Calculated properties

1. O(2×2)/Ru(0001) surface with hcp-site O at 1/4 ML coverage, C atom (in C6H18N3Sn; bonded to 3 H and N; C-N 1.41 Å) of reacted Sn(NMe2)4 (split into C6H18N3Sn (on Ru) and C2H6N (on Ru)), at a coverage of 0.99/nm²: r2SCAN ΔSCF on r2SCAN+rVV10 geometries (remark: its lab check passed, but had no case like this; other products may be lower) C 1s BE (vs. E$_{F}$, one-point calibration to experiment) 285.02 eV
2. bare (110)-oriented molybdenum surface, C atom (in CO; bonded to O, and to 3 Mo of the surface; one of 2 alike) of the adsorbed product of the step Co(C5H5)(CO)* → Co(C5H5)* + CO* (earlier: CoCp(CO)2 dissociates at its bond to CO), at a coverage of 0.89/nm²: PBEsol ΔSCF on r2SCAN+rVV10 geometries (remark: its lab check passed, but had no case like this; the product may have lower forms) C 1s BE (vs. E$_{F}$, one-point calibration to experiment) 284.77 eV